Simulation summary

CuC2N3 (Cmcm), interstitial H, in the growth that favours it most by r2SCAN+rVV10 with HSE06 band edges => defect formation energy at the valence band maximum (q = +1) 0.26 eV, defect formation energy at the valence band maximum (q = 0) 1.24 eV, defect formation energy at the valence band maximum (q = -1) 3.10 eV
Zr3TiO8 (I-42m), Zr on the Ti site (ZrTi), growth conditions giving the lowest defect formation energy by r2SCAN with HSE06 band edges => defect formation energy at mid-gap 0.20 eV
TaNb2C3 (C2/m) by r2SCAN meta-GGA => E_f -0.66 eV atom⁻¹
Sr3MnSn2O9 (P-3m1), (10-10) surface, terminated by a half-occupied layer of O over SrSnO, 2 O and SrSnO, from the bulk band edges by r2SCAN+U => ionization potential (IP) 6.94 eV
TaMn2B4 (Immm), neutral B vacancy, site 4i at 0 0 0.43, B-rich by r2SCAN meta-GGA => unrelaxed defect formation energy 1.44 eV, total moment difference (final − initial) 0.7 Bohr magnetons
Ca2Zn3Si (Fmmm), (001) surface, terminated by a half-occupied layer of Ca over ZnSi by r2SCAN meta-GGA => outward relaxation of surface Ca atoms relative to the slab center 0.16 Å
BiTa3O9 (P21/m), (10-2) surface, terminated by 2 O over 2 O and O, from the bulk band edges by HSE06 hybrid DFT => conduction band minimum below the vacuum level 3.67 eV
Ba2NdSbO6 (R-3), substitutional F impurity at the O site (FO), growth conditions giving the lowest defect formation energy by r2SCAN with HSE06 band edges => defect formation energy at mid-gap 0.72 eV